DFT results

[r²SCAN] Ba4Mg3Ag in P4/mmm: formation enthalpy = -0.09 eV atom⁻¹
[GGA-PBEsol] InGa3S6 in P1: formation enthalpy = -0.65 eV atom⁻¹
[GGA-PBEsol] Ta3Nb2Mo in Cmmm: formation enthalpy = -0.07 eV atom⁻¹
[MACE-MPA-0 (machine-learned potential)] NbW3Pt2Al6 in R3m: formation enthalpy = -0.35 eV atom⁻¹